Computed values

cadmium sulfide (CdS) (space group R3m), at 6 GPa
functional: DFT (r2SCAN)
harmonic average of the effective mass of holes over crystal directions: 0.386 m_0
lab value: CdS (P63mc) at ambient pressure: hole mass 0.8 m_e (density-of-states)

FrKGaAgCl$_{6}$ (space group F$\bar{4}$3m)
functional: SCAN
remark: doubtful
harmonic average of the effective mass of holes over crystal directions: 0.713 m_0

Ag$_{2}$CdZn$_{3}$Ga$_{2}$S$_{8}$ (space group P1), at 4 GPa
functional: DFT (LDA)
harmonic average of the effective mass of holes over crystal directions: 0.461 m_0

K2NiF4-type calcium orthogermanate, +1.5% biaxial strain in the (001) plane
functional: DFT (LDA)
harmonic average of the effective mass of holes over crystal directions: 1.197 m_0
energy relative to the unstrained structure: 4.224 meV/atom
average in-plane stress (σ$_{xx}$ + σ$_{yy}$)/2 (tensile > 0): 4.094 GPa

carbon dioxide (CO$_{2}$) (space group P4$_{2}$/mnm), at 0.5 GPa
functional: rVV10
remark: doubtful
harmonic average of the effective mass of holes over crystal directions: 2.915 m_0

CdSnO3 (space group R-3c)
functional: TASK
harmonic average of the effective mass of holes over crystal directions: 1.703 m_0

Ag$_{4}$SiGeS$_{6}$ (space group Cm), at 8 GPa
functional: DFT-PBEsol
harmonic average of the effective mass of holes over crystal directions: 0.740 m_0

bismuth telluride (Bi$_{2}$Te$_{3}$) (space group P$\bar{3}$m1), +2% biaxial strain in the (0001) plane, other dimensions held
functional: r2SCAN+D3(BJ)
harmonic average of the effective mass of holes over crystal directions: 0.443 m_0
energy relative to the unstrained structure: 6.773 meV/atom
average in-plane stress (σ$_{xx}$ + σ$_{yy}$)/2 (tensile > 0): 1.494 GPa
lab value: unstrained Bi2Te3 (R-3m): hole mass 0.21 m_e (300 K)